First-principles data

compound & space group & case & functional & volume [Å³ per atom] \\
\hline
In3GaSb4 & P-4m2 & - & PBEsol & 33.1 \\
Cd3ZnS2Te2 & P3m1 & at 3 GPa & PBEsol & 26.3 \\